{"formula": "bare amorphous InGaZnO4", "case": "surface In atom (bonded to 4 O, and to F of the adsorbate; 4.1 Å below the adsorbate-free surface's top heavy atom) beside reacted HF (split into F (on In and Zn) and H (on O)), coverage 0.86 per nm²", "xc": "HSE06 ΔSCF on r2SCAN+rVV10 geometries", "remark": "its lab check passed, but had no case like this; one small patch, and a learned potential made the glass; other products may be lower", "binding energy offset of the indium 3d5/2 photoemission peak from the substrate's own peak [eV]": 0.41}
{"formula": "bare (110) face of InP", "case": "surface In atom (bonded to 3 P, and to O of the adsorbate; 0.5 Å below the adsorbate-free surface's top heavy atom) beside intact adsorbed EtOH, surface concentration Γ = 0.68 nm⁻²", "xc": "PBEsol ΔSCF on r2SCAN+rVV10 geometries", "remark": "its lab check passed, but had no case like this", "binding energy offset of the indium 3d5/2 photoemission peak from the substrate's own peak [eV]": 0.09}
{"formula": "fluorinated bixbyite In2O3(111), with 3.4 bridging F per nm²", "case": "surface In atom (bonded to 4 O and 2 F; 1.2 Å below the surface's top heavy atom; one of 3 alike)", "xc": "r2SCAN ΔSCF on r2SCAN+rVV10 geometries", "remark": "its lab check passed, but had no case like this", "binding energy offset of the indium 3d5/2 photoemission peak from the substrate's own peak [eV]": 0.55, "initial-state contribution to the In 3d5/2 core-level shift relative to the substrate peak [eV]": 0.29, "core-hole screening contribution to the In 3d5/2 BE shift relative to the substrate signal [eV]": 0.26}